First-principles data

neutral C atom interacting with a neutral As atom in vacuum, lowest electronic state found, head-on collision, by centre-of-mass energy; scalar-relativistic r²SCAN (remark: not checked against measurements); internuclear separation at closest approach for E = 1000 eV: 0.3709 Å; internuclear separation at closest approach for E = 3000 eV: 0.2262 Å
neutral Na atom interacting with a neutral Sc atom in vacuum, lowest electronic state found, head-on collision, by centre-of-mass energy; scalar-relativistic MP2 (remark: not checked against measurements); internuclear separation at closest approach for E = 1 eV: 2.464 Å; internuclear separation at closest approach for E = 3 eV: 1.907 Å; internuclear separation at closest approach for E = 10 eV: 1.491 Å; internuclear separation at closest approach for E = 30 eV: 1.191 Å; internuclear separation at closest approach for E = 100 eV: 0.862 Å; internuclear separation at closest approach for E = 300 eV: 0.608 Å
neutral Sr atom interacting with a neutral Cs atom in vacuum, lowest electronic state found, head-on collision, by centre-of-mass energy; scalar-relativistic LDA (remark: not checked against measurements); internuclear separation at closest approach for E = 1 eV: 2.957 Å; internuclear separation at closest approach for E = 3 eV: 2.447 Å; internuclear separation at closest approach for E = 10 eV: 2.014 Å; internuclear separation at closest approach for E = 30 eV: 1.656 Å; internuclear separation at closest approach for E = 100 eV: 1.286 Å; internuclear separation at closest approach for E = 300 eV: 0.973 Å
neutral K atom interacting with a neutral Ca atom in vacuum, lowest electronic state found, head-on collision, by centre-of-mass energy; scalar-relativistic ωB97M-V (remark: not checked against measurements); internuclear separation at closest approach for E = 1 eV: 2.864 Å; internuclear separation at closest approach for E = 3 eV: 2.233 Å; internuclear separation at closest approach for E = 10 eV: 1.724 Å; internuclear separation at closest approach for E = 30 eV: 1.356 Å; internuclear separation at closest approach for E = 100 eV: 0.985 Å; internuclear separation at closest approach for E = 300 eV: 0.728 Å
an isolated pair of neutral K and Ge atoms, lowest electronic state found, head-on collision, by centre-of-mass energy; scalar-relativistic CCSD(T) (remark: not checked against measurements); internuclear separation at closest approach for E = 1 eV: 2.189 Å; internuclear separation at closest approach for E = 3 eV: 1.980 Å; internuclear separation at closest approach for E = 10 eV: 1.625 Å; internuclear separation at closest approach for E = 30 eV: 1.322 Å; internuclear separation at closest approach for E = 100 eV: 1.015 Å; internuclear separation at closest approach for E = 300 eV: 0.746 Å
neutral Cr atom interacting with a neutral Ga atom in vacuum, lowest electronic state found, head-on collision, by centre-of-mass energy; scalar-relativistic MP2 (remark: not checked against measurements); internuclear separation at closest approach for E = 3000 eV: 0.3742 Å
neutral Se atom interacting with a neutral Rb atom in vacuum, lowest electronic state found, head-on collision, by centre-of-mass energy; scalar-relativistic PBE0 (remark: not checked against measurements); internuclear separation at closest approach for E = 1000 eV: 0.619 Å; internuclear separation at closest approach for E = 3000 eV: 0.4343 Å
neutral Ca atom interacting with a neutral Sb atom in vacuum, lowest electronic state found, head-on collision, by centre-of-mass energy; scalar-relativistic ωB97M-V (remark: not checked against measurements); internuclear separation at closest approach for E = 1000 eV: 0.605 Å; internuclear separation at closest approach for E = 3000 eV: 0.4127 Å
an isolated pair of neutral Ga and Kr atoms, lowest electronic state found, head-on collision, by centre-of-mass energy; scalar-relativistic PBE0 (remark: not checked against measurements); internuclear separation at closest approach for E = 1000 eV: 0.603 Å; internuclear separation at closest approach for E = 3000 eV: 0.4186 Å
neutral P atom interacting with a neutral Rh atom in vacuum, lowest electronic state found, head-on collision, by centre-of-mass energy; scalar-relativistic r²SCAN (remark: not checked against measurements); internuclear separation at closest approach for E = 1000 eV: 0.538 Å; internuclear separation at closest approach for E = 3000 eV: 0.3669 Å
neutral Sc atom interacting with a neutral Br atom in vacuum, lowest electronic state found, head-on collision, by centre-of-mass energy; scalar-relativistic CCSD(T) (remark: not checked against measurements); internuclear separation at closest approach for E = 1 eV: 1.806 Å; internuclear separation at closest approach for E = 3 eV: 1.733 Å; internuclear separation at closest approach for E = 10 eV: 1.575 Å; internuclear separation at closest approach for E = 30 eV: 1.351 Å; internuclear separation at closest approach for E = 300 eV: 0.795 Å; internuclear separation at closest approach for E = 1000 eV: 0.543 Å
neutral Rb atom interacting with a neutral Ba atom in vacuum, lowest electronic state found, head-on collision, by centre-of-mass energy; scalar-relativistic CCSD(T) (remark: not checked against measurements); internuclear separation at closest approach for E = 1000 eV: 0.703 Å
neutral H atom interacting with a neutral V atom in vacuum, lowest electronic state found, head-on collision, by centre-of-mass energy; scalar-relativistic CCSD(T) (remark: not checked against measurements); internuclear separation at closest approach for E = 1000 eV: 0.1444 Å; internuclear separation at closest approach for E = 3000 eV: 0.0697 Å
neutral B atom interacting with a neutral Br atom in vacuum, lowest electronic state found, head-on collision, by centre-of-mass energy; scalar-relativistic Hartree-Fock (remark: not checked against measurements); internuclear separation at closest approach for E = 1000 eV: 0.3596 Å; internuclear separation at closest approach for E = 3000 eV: 0.2144 Å
neutral Ru atom interacting with a neutral Os atom in vacuum, lowest electronic state found, head-on collision, by centre-of-mass energy; scalar-relativistic ωB97M-V (remark: not checked against measurements; lacks spin-orbit coupling, which matters here); internuclear separation at closest approach for E = 1 eV: 1.717 Å; internuclear separation at closest approach for E = 3 eV: 1.660 Å; internuclear separation at closest approach for E = 10 eV: 1.541 Å; internuclear separation at closest approach for E = 30 eV: 1.378 Å; internuclear separation at closest approach for E = 100 eV: 1.163 Å
neutral Co atom interacting with a neutral Pt atom in vacuum, lowest electronic state found, head-on collision, by centre-of-mass energy; scalar-relativistic LDA (remark: not checked against measurements; lacks spin-orbit coupling, which matters here); internuclear separation at closest approach for E = 1 eV: 1.634 Å; internuclear separation at closest approach for E = 3 eV: 1.583 Å; internuclear separation at closest approach for E = 10 eV: 1.466 Å; internuclear separation at closest approach for E = 30 eV: 1.297 Å; internuclear separation at closest approach for E = 100 eV: 1.071 Å
an isolated pair of neutral F and Ir atoms, lowest electronic state found, head-on collision, by centre-of-mass energy; scalar-relativistic Hartree-Fock (remark: not checked against measurements); internuclear separation at closest approach for E = 1000 eV: 0.504 Å; internuclear separation at closest approach for E = 3000 eV: 0.3433 Å
neutral Y atom interacting with a neutral Hg atom in vacuum, lowest electronic state found, head-on collision, by centre-of-mass energy; scalar-relativistic LDA (remark: not checked against measurements); internuclear separation at closest approach for E = 1000 eV: 0.727 Å; internuclear separation at closest approach for E = 3000 eV: 0.529 Å
an isolated pair of neutral Ca and Ni atoms, lowest electronic state found, head-on collision, by centre-of-mass energy; scalar-relativistic LDA (remark: not checked against measurements); internuclear separation at closest approach for E = 1 eV: 1.478 Å; internuclear separation at closest approach for E = 3 eV: 1.418 Å; internuclear separation at closest approach for E = 10 eV: 1.292 Å; internuclear separation at closest approach for E = 30 eV: 1.123 Å; internuclear separation at closest approach for E = 100 eV: 0.896 Å; internuclear separation at closest approach for E = 300 eV: 0.695 Å
neutral Al atom interacting with a neutral P atom in vacuum, lowest electronic state found, head-on collision, by centre-of-mass energy; scalar-relativistic PBE0 (remark: not checked against measurements); internuclear separation at closest approach for E = 1000 eV: 0.391 Å; internuclear separation at closest approach for E = 3000 eV: 0.238 Å
an isolated pair of neutral Co and Hf atoms, lowest electronic state found, head-on collision, by centre-of-mass energy; scalar-relativistic r²SCAN (remark: not checked against measurements; r2SCAN's free Co atom has a configuration that isn't the lowest in CCSD(T); lacks spin-orbit coupling, which matters here); internuclear separation at closest approach for E = 1 eV: 1.575 Å; internuclear separation at closest approach for E = 3 eV: 1.520 Å; internuclear separation at closest approach for E = 10 eV: 1.403 Å; internuclear separation at closest approach for E = 30 eV: 1.246 Å; internuclear separation at closest approach for E = 100 eV: 1.035 Å
neutral Fe atom interacting with a neutral Te atom in vacuum, lowest electronic state found, head-on collision, by centre-of-mass energy; scalar-relativistic MP2 (remark: not checked against measurements); internuclear separation at closest approach for E = 1 eV: 1.863 Å; internuclear separation at closest approach for E = 3 eV: 1.772 Å; internuclear separation at closest approach for E = 10 eV: 1.597 Å; internuclear separation at closest approach for E = 30 eV: 1.366 Å; internuclear separation at closest approach for E = 300 eV: 0.862 Å; internuclear separation at closest approach for E = 1000 eV: 0.619 Å
neutral O atom interacting with a neutral Mn atom in vacuum, lowest electronic state found, head-on collision, by centre-of-mass energy; scalar-relativistic MP2 (remark: not checked against measurements); internuclear separation at closest approach for E = 1 eV: 1.259 Å; internuclear separation at closest approach for E = 3 eV: 1.211 Å; internuclear separation at closest approach for E = 10 eV: 1.092 Å; internuclear separation at closest approach for E = 30 eV: 0.924 Å; internuclear separation at closest approach for E = 100 eV: 0.720 Å; internuclear separation at closest approach for E = 300 eV: 0.550 Å
neutral Cu atom interacting with a neutral Cs atom in vacuum, lowest electronic state found, head-on collision, by centre-of-mass energy; scalar-relativistic Hartree-Fock (remark: not checked against measurements); internuclear separation at closest approach for E = 3000 eV: 0.4591 Å